Within PET-OMat-S (machine-learned potential), substitutional carbon on the nitrogen site (C_N) (site 2 of 4) in AlIn2N3 (R3) (1 in 24) is found to have an energy of substitution of 3.20 eV.

Au substituting for Ni in MgTiNi4 (F-43m) (1 in 16) was studied in optB88-vdW (remark: doubtful: it includes the strain energy of another functional's geometry), where its energy of substitution equals 0.52 eV.

Substitutional arsenic on the selenium site (As_Se) (site 3 of 4) in HgCd2Se2Te (Cm) (1 in 12) was studied in PET-OMat-S (machine-learned potential), where its energy of substitution equals 1.34 eV.

Within SevenNet-l3i5 (machine-learned potential), Ru substituting for Se (site 2 of 2) in γ-GaSe (R3m) (1 in 14) (remark: doubtful: it includes the strain energy of another functional's geometry) is found to have an energy of substitution of 4.14 eV.

Within MS1, substitutional antimony on the arsenic site (Sb_As) in Ni2Rh2AsP (P4mm) (1 in 4) (remark: doubtful: it includes the strain energy of another functional's geometry) is found to have an energy of substitution of 0.71 eV.

Within GGA-PBEsol, substitutional hafnium on the scandium site (Hf_Sc) in Ga2Cu3Sc (P63/mmc) (1 in 6) is found to have an energy of substitution of 0.33 eV.

P substituting for S (3-fold site) in LaCr6S8 (R-3) (1 in 16) was studied in GGA-PBEsol, where its energy of substitution equals 1.67 eV.

Within r²SCAN+D3(BJ)-ATM, Te substituting for Se in GaPSe4 (P-42c) (1 in 32) is found to have an energy of substitution of 0.50 eV.

Sn substituting for Si in Rh2Si (Pnma) (1 in 8) was studied in AM05 (remark: doubtful: it includes the strain energy of another functional's geometry), where its energy of substitution equals 1.76 eV.

Within r²SCAN, substitutional nitrogen on the carbon site (N_C) (site 1 of 6) in NbHf4TiC6 (P3m1) (1 in 24) (remark: doubtful) is found to have an energy of substitution of -2.24 eV.

Within optB88-vdW, substitutional gold on the cobalt site (Au_Co) (next to 5 Hf and 2 Zr) in ordered Hf1.5Zr0.5Co (Pmc21) (1 in 8) (remark: doubtful: it includes the strain energy of another functional's geometry) is found to have an energy of substitution of 0.19 eV.

Within r²SCAN, substitutional titanium on the scandium site (Ti_Sc) (site 2 of 2) in AlIn2Sc4N7 (C2/m) (1 in 8) is found to have an energy of substitution of 1.08 eV.

Substitutional antimony on the tungsten site (Sb_W) in W3NbCN3 (P-6m2) (1 in 9) was studied in r²SCAN (remark: doubtful), where its energy of substitution equals 4.66 eV.

Substitutional boron on the nitrogen site (B_N) (next to 4 Ti and 2 Zr) in Ti3Zr2HfN6 (P2/m) (1 in 12) was studied in rev-vdW-DF2 (remark: doubtful: it includes the strain energy of another functional's geometry), where its energy of substitution equals 2.37 eV.

Substitutional calcium on the niobium site (Ca_Nb) (site 2 of 2) in NbSe2 (P63/mmc) (1 in 12) was studied in MACE-MPA-0 (machine-learned potential) (remark: doubtful: it includes the strain energy of another functional's geometry), where its energy of substitution equals 0.24 eV.

Within SevenNet-0 (machine-learned potential), substitutional gold on the silver site (Au_Ag) (next to 1 Ag, 1 In and 7 La) in InAg3La3 (P-1) (1 in 12) is found to have an energy of substitution of -1.13 eV.

Within GAM, substitutional indium on the gold site (In_Au) (next to 10 Ag and 2 Au) in Ag7Au3 (P-1) (1 in 9) (remark: doubtful: it includes the strain energy of another functional's geometry) is found to have an energy of substitution of -0.18 eV.

Au substituting for Ti in Ti2Rh (I4/mmm) (1 in 18) was studied in rMS-RPBEl (remark: doubtful: it includes the strain energy of another functional's geometry), where its energy of substitution equals 0.76 eV.

Within PET-OMAD-S (machine-learned potential), substitutional sodium on the zirconium site (Na_Zr) (site 1 of 3) in NbZr5C5 (C2/m) (1 in 15) is found to have an energy of substitution of 3.77 eV.

Within GGA-PBEsol, substitutional indium on the molybdenum site (In_Mo) (site 1 of 2) in β′-MoO3 (1 in 8) is found to have an energy of substitution of 7.95 eV.

Substitutional selenium on the arsenic site (Se_As) (site 1 of 3) in Al3In5P5As3 (P3m1) (1 in 9) was studied in PET-MAD-S 1.6+D3(BJ) (machine-learned potential), where its energy of substitution equals -0.57 eV.

Ir substituting for Rh in CeRh2Si2 (I4/mmm) (1 in 10) was studied in r²SCAN (remark: doubtful: it includes the strain energy of another functional's geometry), where its energy of substitution equals -0.06 eV.

Within r²SCAN, substitutional bismuth on the platinum site (Bi_Pt) in L12 Cu3Pt (1 in 8) is found to have an energy of substitution of 1.64 eV.

Substitutional manganese on the iron site (Mn_Fe) (site 2 of 4) in SnFe8Hf3 (Cm) (1 in 24) was studied in MACE-MPA-0 (machine-learned potential), where its energy of substitution equals 0.12 eV.

Substitutional bismuth on the mercury site (Bi_Hg) in ordered Mg0.75Hg0.25Se (Pmn21) (1 in 4) was studied in r²SCAN, where its energy of substitution equals 1.28 eV.

Within optB88-vdW, substitutional tin on the silicon site (Sn_Si) (site 1 of 3) in TiFe4Si3 (P4/mmm) (1 in 12) (remark: doubtful: it includes the strain energy of another functional's geometry) is found to have an energy of substitution of 2.62 eV.

Substitutional scandium on the hafnium site (Sc_Hf) (site 1 of 2) in ordered Hf0.75Zr0.25C (P4/mmm) (1 in 12) was studied in HSE06, where its energy of substitution equals 1.28 eV.

Substitutional hafnium on the polonium site (Hf_Po) in Cs2PoI6 (Fm-3m) (1 in 4) was studied in r²SCAN, where its energy of substitution equals -4.04 eV.

Substitutional cobalt on the palladium site (Co_Pd) in pyrite-type PdN2 (1 in 16) was studied in GGA-PBEsol (remark: doubtful: it includes the strain energy of another functional's geometry), where its energy of substitution equals -0.99 eV.

Substitutional lead on the aluminum site (Pb_Al) (next to 5 Al, 4 Co and 1 Sc) in Al8Co4Sc (Immm) (1 in 16) was studied in GGA-PBEsol (remark: doubtful: it relaxed to a cell whose proportions differ from the given one's by over 8%), where its energy of substitution equals 1.81 eV.

Ta substituting for Y in YPdZn4 (F-43m) (1 in 4) was studied in r²SCAN, where its energy of substitution equals 2.01 eV.

Substitutional gallium on the zinc site (Ga_Zn) (next to 4 Al, 4 Ta and 4 Zn) in Al3Zn3Ta2 (Pmmm) (1 in 12) was studied in r²SCAN, where its energy of substitution equals 0.20 eV.